spinel Al2CdO4 [No. 227] / the study of doping limits (r2SCAN, against HSE06's band edges) / p-type Fermi-level pinning energy above the valence-band maximum 2.48 eV / n-type pinning energy below the CBM 0.94 eV
Cs2Ga2STe3 [No. 15] / the study of doping limits (r2SCAN, against HSE06's band edges) / p-type Fermi-level pinning energy above the valence-band maximum -0.28 eV / n-type pinning energy below the CBM 0.12 eV / larger of the doping-limit offsets E_C − E_lim(n) and E_lim(p) − E_V 0.12 eV
I3MgTl [No. 62] / the study of doping limits (r2SCAN, against HSE06's band edges) / p-type Fermi-level pinning energy above the valence-band maximum -0.02 eV / n-type pinning energy below the CBM 0.59 eV
Se2Sn [No. 186] / the study of doping limits (r2SCAN+rVV10, against HSE06's band edges) / p-type Fermi-level pinning energy above the valence-band maximum 0.56 eV / n-type pinning energy below the CBM -0.76 eV